{"compound": "Sc2GeN", "space_group": "P63/mmc", "method": "HSE06", "calculated E_gap [eV]": 0.0}
{"compound": "Zn2SiO4 phase IV", "system": "P interstitial", "method": "r²SCAN", "volume change on inserting one P atom [Å3]": 23.3, "M_tot(host cell + one P atom) − M_tot(host cell) [μB]": 0.00}
{"compound": "CaMg2Sb2(10-11)", "space_group": "P-3m1", "method": "RPBE", "adsorption energy of atomic hydrogen at the GGA-RPBE level [eV]": 1.25}
{"compound": "TlIn3S5", "space_group": "C2/m", "method": "DD-RSH-CAM with spin-orbit coupling", "calculated DD-RSH-CAM minimum direct gap minus fundamental gap [eV]": 0.10}
{"compound": "TiCuIn", "space_group": "Cmcm", "method": "r²SCAN", "calculated E_gap [eV]": 0.0}
{"compound": "Ba2AgScO4", "space_group": "P4/mmm", "system": "gap: HSE06", "method": "the Bethe-Salpeter equation (on r2SCAN's bands, from HSE06's gap)", "first bright exciton energy (based on the HSE06 gap) [eV]": 2.79}
{"compound": "Ti3Sn2O10", "space_group": "Cmm2", "method": "r²SCAN", "density [g/cm³]": 5.40, "signed distance to the hull of all other phases (positive above) [meV per atom]": 36, "atomisation energy per atom [eV atom⁻¹]": 5.95}
{"compound": "Sc4O5(130)", "space_group": "I4/m", "method": "r²SCAN", "r²SCAN adsorption energy E_ads of molecularly adsorbed H2 [eV]": -0.16}
{"compound": "Ba3MoO6(010)", "space_group": "P21/c", "method": "r²SCAN", "E_surf [J m-2]": 0.7}
{"compound": "HfCuGe(210)", "space_group": "Pnma", "method": "r²SCAN", "remark": "on (210), O next to Hf, H to Ge and Hf", "kinetic barrier to dissociation of surface-bound H2O with the r2SCAN meta-GGA [eV]": 0.60, "H2O dissociation TS energy (r2SCAN) [eV]": -0.587}
{"compound": "BiScO3", "space_group": "C2/c", "method": "HSE06", "calculated Eg (direct) [eV]": 4.03, "calculated band gap including spin-orbit coupling [eV]": 3.59}
{"compound": "ZnGa2SnP4", "space_group": "I-42m", "method": "r²SCAN", "ε∞": 9.96, "lowest Γ-point optical vibrational wavenumber [cm⁻¹]": 97, "highest Γ-point phonon frequency including LO–TO splitting [cm⁻¹]": 377}
{"compound": "Bi3TeS6", "space_group": "P21/m", "method": "LDA", "calculated E_gap [eV]": 0.0}
{"compound": "Zn2TaN3", "space_group": "Cmc21", "system": "start: r²SCAN", "method": "G0W0 from r2SCAN", "smallest direct energy gap from single-shot GW with r²SCAN orbitals and eigenvalues [eV]": 3.72, "r2SCAN-based G0W0 direct–fundamental gap difference [eV]": 0.08}
{"compound": "EuZn2Sn2", "space_group": "P4/nmm", "method": "r2SCAN+rVV10", "density [g/cm³]": 7.44, "signed distance to the hull of all other phases (positive above) [meV per atom]": 25, "atomisation energy per atom [eV atom⁻¹]": 2.96, "Fermi-level density of states [per eV per atom]": 0.20}
{"compound": "SbTe3", "space_group": "P4/mmm", "method": "r2SCAN+rVV10", "shear elastic modulus [GPa]": 11, "Young's modulus of elasticity [GPa]": 30}